Simulation summary

scalar-relativistic r²SCAN predicts that the Br + Re system (two neutral atoms in free space) (unrestricted formalism, lowest electronic state obtained) has a N↑ − N↓ at 1.4 Å separation of 0.00, a N↑ − N↓ at 1.5 Å separation of 2, a N↑ − N↓ at 1.6 Å separation of 4, a N↑ − N↓ at 1.8 Å separation of 4, a N↑ − N↓ at 2 Å separation of 4 and a N↑ − N↓ at 2.2 Å separation of 4.

r²SCAN molecular dynamics predicts that the recoil ejection of O from the surface of fluorinated monoclinic HfO2(001), with 7.6 bridging F per nm² (1.06 nm² slab at 0 K, O launched at 10.74 eV along the outward normal from 0.21 Å below the top atom, 2 bonds to substrate Hf, single run) has an oxygen height increase Δh at 65.53 fs of 3.56 Å.

r2SCAN meta-GGA predicts that a missing oxygen atom next to boron at the silicon position (v_O–B_Si) in α-quartz silica (space group P3_221) (net charge +1 e) has a Bader partial charge q on one oxygen atom lying 2.3 Å from the defect center of -1.60 e, a Bader partial charge q on one silicon atom lying 2.3 Å from the defect center of 3.21 e, an average Bader charge of 2 O atoms 2.5 Å from the defect center of -1.60 e, a Bader partial charge q on one oxygen atom lying 2.7 Å from the defect center of -1.59 e, a Bader partial charge q on one oxygen atom lying 2.9 Å from the defect center of -1.61 e and a Bader partial charge q on one silicon atom lying 3.3 Å from the defect center of 3.23 e.

harmonic transition-state theory on optB88-vdW//rev-vdW-DF2 predicts that the reaction SiCl2I2* → SiCl2I* + I* on Si/Ti-terminated C54-TiSi2(131) (axes a < b < c) (remark: the same calculation in rev-vdW-DF2 missed its lab check on barriers; an adsorbate has partly split; it probably has a faster way to split) has a log10 of the rate constant of the forward reaction in s⁻¹ at 200 °C of 12.2, a log10 of the rate constant of the forward reaction in s⁻¹ at 300 °C of 12.2 and a log10 of the rate constant of the forward reaction in s⁻¹ at 400 °C of 12.2.

LC-ωPBE-D3(BJ)/SMD//B3LYP-D4 predicts that the aqueous cleavage of the Ga-N bond of Ga(OH)2(H2O)-NH2 (a cluster model of GaN) by HCl (3 further explicit waters, etchant at 1 mol/L, its parts already together, a path on which the metal first binds the new group) (remark: this method missed its lab check; the change with temperature is unreliable; the metal has fewer neighbors than in many solids, so may react far more easily than its film; the metal may hold too few waters; ωB97M-V's barriers on metals are below measured ones) has a log10 of the per-bond transition state theory rate in s⁻¹ at 80 °C with 1 M preformed etchant complex of 6.4.

DFT (PBEsol) predicts that anatase TiO2 with 1 Lu for Ti and 1 F for O in 8 formula units (lowest arrangement found, stress-free) (remark: the same calculation in r2SCAN+rVV10 missed its lab check; these methods wrongly put other TiO2 phases below rutile) has a total energy referenced to the rutile polymorph of -60.3 meV per formula unit.

LC-ωPBE-D3(BJ)/SMD//B3LYP-D4 gives HF2⁻ attack on Si(OH)3-Cl in water leading to Si–Cl cleavage (with 3 extra explicit water molecules and 1 M etchant, via an associative route) (remark: this method missed its lab check) a ΔG(separated reactants → reactant complex) at 25 °C of 9.5 kJ/mol, a G(TS1) − G(separated reactants) for Si–F bond formation with H transfer at 25 °C of 38.2 kJ/mol, a G(adduct intermediate) − G(separated reactants) at 25 °C of 6.8 kJ/mol, a ΔG‡(TS2) with respect to the separated reactants for Si–Cl bond scission at 25 °C of 12.6 kJ/mol and a ΔG(separated reactants → product complex) at 25 °C of -50.4 kJ/mol.

optB88-vdW//rev-vdW-DF2 gives *WOI3 → *WOI2 + *I on t-WSi2(112) (tetragonal phase, Si-terminated) (remark: the same calculation in rev-vdW-DF2 missed its lab check; the surface itself rearranges; the top lies below the separated reactants or products) an ETS − EIS, with the adsorbed reactant as initial state of -0.01 eV.